Computed values

We ran DFT (PBEsol) on Heusler SnCo2V(110) (4.2 Å thick) and found that its mean density of states in a window of roughly ±0.2 eV centred on E_F is 1.316 states/eV per atom, its largest atomic spin magnetic moment is 0.146 Bohr magnetons and its spin polarisation near the Fermi level is -3.21 %.

When Co4Fe(001) (#71) (12.6 Å thick) is calculated with DFT (PBE), the mean density of states in a window of roughly ±0.2 eV centred on E_F is 1.048 states/eV per atom, the spin polarisation near the Fermi level is -71.46 % and the largest atomic spin magnetic moment is 2.627 Bohr magnetons.

We ran r2SCAN+rVV10 on the (11-20) surface of TaSnS2 (P63/mmc) (6.6 Å film) and found that its mean density of states in a window of roughly ±0.2 eV centred on E_F is 0.258 states/eV per atom.

We ran DFT (PBE) on NiAs-type titanium monosulphide and found that its mean density of states in a window of roughly ±0.2 eV centred on E_F is 0.622 states/eV per atom and its Fermi velocity averaged over the Fermi surface is 2.658 10⁵ m/s.

We ran DFT (PBE) on C49 titanium disilicide(001) (#63) (3.6 Å thick) and found that its mean density of states in a window of roughly ±0.2 eV centred on E_F is 0.739 states/eV per atom.

When Pb2Pd(101) (#140) (8.9 Å thick) is calculated with r2SCAN meta-GGA, the mean density of states in a window of roughly ±0.2 eV centred on E_F is 0.518 states/eV per atom.

When MoWGe2Si2(100) (#12) (12.0 Å thick) is calculated with WC, the mean density of states in a window of roughly ±0.2 eV centred on E_F is 0.554 states/eV per atom.

When Cu2Ni2Ru (#12) is calculated with DFT (PBEsol), the mean density of states in a window of roughly ±0.2 eV centred on E_F is 1.140 states/eV per atom, the spin polarisation near the Fermi level is -19.71 % and the largest atomic spin magnetic moment is 0.925 Bohr magnetons.

We ran DFT (PBEsol) on a (101) film of MoCo (about 8 Å thick ({111} on the underlying cubic axes), with Ir for the outermost Co) and found that its mean density of states in a window of roughly ±0.2 eV centred on E_F is 1.030 states/eV per atom.

When C40 vanadium disilicide (#181) is calculated with PW91, the mean density of states in a window of roughly ±0.2 eV centred on E_F is 0.587 states/eV per atom.

We ran r2SCAN+SOC on GaInTe2 (#166) and found that its mean density of states in a window of roughly ±0.2 eV centred on E_F is 0.410 states/eV per atom and its Fermi velocity averaged over the Fermi surface is 9.238 10⁵ m/s.

When ε-FeSi-type nickel monosilicide(001) (4.5 Å thick) is calculated with r2SCAN+rVV10, the mean density of states in a window of roughly ±0.2 eV centred on E_F is 0.396 states/eV per atom.